{"formula": "InSbSe₃", "sg": "P2₁/m", "xc": "derived from AMSET without the carriers' screening of phonons (r²SCAN's bands fitted to HSE06's, with spin-orbit coupling), and from the phonons' Boltzmann equation (r²SCAN+rVV10)", "peak n-type ZT at 600 K with the lattice thermal conductivity scaled from 300 K": 0.458}
{"formula": "stannite CuZn₂GaSe₄", "xc": "derived from AMSET without the carriers' screening of phonons (r²SCAN's bands fitted to HSE06's, with spin-orbit coupling), and from the phonons' Boltzmann equation (r²SCAN)", "peak n-type ZT at 600 K with the lattice thermal conductivity scaled from 300 K": 0.0741}
{"formula": "CuAlSeS", "sg": "I2₁2₁2₁", "xc": "derived from AMSET without the carriers' screening of phonons (r²SCAN's bands fitted to HSE06's, with spin-orbit coupling), and from the phonons' Boltzmann equation (r²SCAN)", "peak n-type ZT at 600 K with the lattice thermal conductivity scaled from 300 K": 0.156}
{"formula": "BiAs₂S₄", "sg": "P1", "xc": "derived from AMSET without the carriers' screening of phonons (r²SCAN's bands fitted to HSE06's, with spin-orbit coupling), and from the phonons' Boltzmann equation (r²SCAN+rVV10)", "peak n-type ZT at 600 K with the lattice thermal conductivity scaled from 300 K": 0.376}
{"formula": "NaInS₂", "sg": "R3̄m", "xc": "derived from AMSET without the carriers' screening of phonons (r²SCAN's bands fitted to HSE06's, with spin-orbit coupling), and from the phonons' Boltzmann equation (r²SCAN+rVV10)", "peak n-type ZT at 600 K with the lattice thermal conductivity scaled from 300 K": 0.23}
{"formula": "LiAgGa₂S₄", "sg": "I4̄", "xc": "derived from AMSET without the carriers' screening of phonons (r²SCAN's bands fitted to HSE06's, with spin-orbit coupling), and from the phonons' Boltzmann equation (r²SCAN)", "peak n-type ZT at 600 K with the lattice thermal conductivity scaled from 300 K": 0.134}
{"formula": "SrIn₂As₂", "sg": "P2/m", "xc": "derived from AMSET without the carriers' screening of phonons (r²SCAN's bands fitted to HSE06's, with spin-orbit coupling), and from the phonons' Boltzmann equation (r²SCAN)", "peak n-type ZT at 600 K with the lattice thermal conductivity scaled from 300 K": 0.219}
{"formula": "Bi2O2S", "sg": "Pnnm", "xc": "derived from AMSET without the carriers' screening of phonons (r²SCAN's bands fitted to HSE06's, with spin-orbit coupling), and from the phonons' Boltzmann equation (r²SCAN+rVV10)", "peak n-type ZT at 600 K with the lattice thermal conductivity scaled from 300 K": 0.145}
{"formula": "Ca2W3O8", "sg": "Cm", "xc": "derived from AMSET without the carriers' screening of phonons (r²SCAN's bands fitted to HSE06's, with spin-orbit coupling), and from the phonons' Boltzmann equation (r²SCAN+U)", "peak n-type ZT at 600 K with the lattice thermal conductivity scaled from 300 K": 0.0335}
{"formula": "Mg5Te4S", "sg": "I-4", "case": "temperature: 600, bands: hse06, carriers: electrons, doping: 19", "xc": "derived from AMSET without the carriers' screening of phonons (r²SCAN's bands fitted to HSE06's, with spin-orbit coupling), and from the phonons' Boltzmann equation (r²SCAN+rVV10)", "peak n-type ZT at 600 K with the lattice thermal conductivity scaled from 300 K": 0.101}
{"formula": "Hg2GeSe4", "sg": "I-4", "xc": "derived from AMSET without the carriers' screening of phonons (r²SCAN's bands fitted to HSE06's, with spin-orbit coupling), and from the phonons' Boltzmann equation (r²SCAN+rVV10)", "peak n-type ZT at 600 K with the lattice thermal conductivity scaled from 300 K": 0.323}
{"formula": "YScSe₃", "sg": "Pnma", "case": "temperature: 300", "xc": "derived from AMSET without the carriers' screening of phonons (r²SCAN's bands fitted to HSE06's, with spin-orbit coupling), and from the phonons' Boltzmann equation (r²SCAN+rVV10)", "peak n-type ZT at 600 K with the lattice thermal conductivity scaled from 300 K": 0.252}
{"formula": "ordered ZnTe₀.₅S₀.₅", "sg": "Cm", "xc": "derived from AMSET without the carriers' screening of phonons (r²SCAN's bands fitted to HSE06's, with spin-orbit coupling), and from the phonons' Boltzmann equation (r²SCAN+rVV10)", "peak n-type ZT at 600 K with the lattice thermal conductivity scaled from 300 K": 0.054}
{"formula": "Na₂GeS₃", "sg": "P2₁/c", "xc": "derived from AMSET without the carriers' screening of phonons (r²SCAN's bands fitted to HSE06's, with spin-orbit coupling), and from the phonons' Boltzmann equation (r²SCAN+rVV10)", "peak n-type ZT at 600 K with the lattice thermal conductivity scaled from 300 K": 0.128}
{"formula": "ordered ReSe₀.₅S₁.₅", "sg": "P1̄", "xc": "derived from AMSET without the carriers' screening of phonons (r²SCAN's bands fitted to HSE06's, with spin-orbit coupling), and from the phonons' Boltzmann equation (r²SCAN+rVV10)", "peak n-type ZT at 600 K with the lattice thermal conductivity scaled from 300 K": 0.084}
{"formula": "ordered CuGa₀.₅Al₀.₅Se₂", "sg": "I4̄", "xc": "derived from AMSET without the carriers' screening of phonons (r²SCAN's bands fitted to HSE06's, with spin-orbit coupling), and from the phonons' Boltzmann equation (r²SCAN+rVV10)", "peak n-type ZT at 600 K with the lattice thermal conductivity scaled from 300 K": 0.12}
{"formula": "Cu₂GaBS₄", "sg": "I4̄", "xc": "derived from AMSET without the carriers' screening of phonons (r²SCAN's bands fitted to HSE06's, with spin-orbit coupling), and from the phonons' Boltzmann equation (r²SCAN+rVV10)", "peak n-type ZT at 600 K with the lattice thermal conductivity scaled from 300 K": 0.29}
{"formula": "BeZnSi₂P₄", "sg": "I4̄", "xc": "derived from AMSET without the carriers' screening of phonons (r²SCAN's bands fitted to HSE06's, with spin-orbit coupling), and from the phonons' Boltzmann equation (r²SCAN)", "peak n-type ZT at 600 K with the lattice thermal conductivity scaled from 300 K": 0.1591}
{"formula": "Ag₂ZnGeS₄", "sg": "Pc", "case": "temperature: 600, bands: hse06, carriers: electrons, doping: 19", "xc": "derived from AMSET without the carriers' screening of phonons (r²SCAN's bands fitted to HSE06's, with spin-orbit coupling), and from the phonons' Boltzmann equation (r²SCAN)", "peak n-type ZT at 600 K with the lattice thermal conductivity scaled from 300 K": 0.53}
{"formula": "In₂Te₂Se", "sg": "Cc", "xc": "derived from AMSET without the carriers' screening of phonons (r²SCAN's bands fitted to HSE06's, with spin-orbit coupling), and from the phonons' Boltzmann equation (r²SCAN+rVV10)", "peak n-type ZT at 600 K with the lattice thermal conductivity scaled from 300 K": 0.259}
{"formula": "LiGaTeS", "sg": "Pna21", "case": "temperature: 600, bands: hse06, carriers: electrons, doping: 19", "xc": "derived from AMSET without the carriers' screening of phonons (r²SCAN's bands fitted to HSE06's, with spin-orbit coupling), and from the phonons' Boltzmann equation (r²SCAN)", "peak n-type ZT at 600 K with the lattice thermal conductivity scaled from 300 K": 0.209}
{"formula": "Mg₂In₂Se₅", "sg": "P3̄m1", "xc": "derived from AMSET without the carriers' screening of phonons (r²SCAN's bands fitted to HSE06's, with spin-orbit coupling), and from the phonons' Boltzmann equation (r²SCAN+rVV10)", "peak n-type ZT at 600 K with the lattice thermal conductivity scaled from 300 K": 0.090}
{"formula": "LiAlSi", "sg": "F4̄3m", "xc": "derived from AMSET without the carriers' screening of phonons (r²SCAN's bands fitted to HSE06's, with spin-orbit coupling), and from the phonons' Boltzmann equation (r²SCAN)", "peak n-type ZT at 600 K with the lattice thermal conductivity scaled from 300 K": 0.214}
{"formula": "FeSbSe", "sg": "P2₁/c", "xc": "derived from AMSET without the carriers' screening of phonons (r²SCAN's bands fitted to HSE06's, with spin-orbit coupling), and from the phonons' Boltzmann equation (r²SCAN+rVV10)", "peak n-type ZT at 600 K with the lattice thermal conductivity scaled from 300 K": 0.352}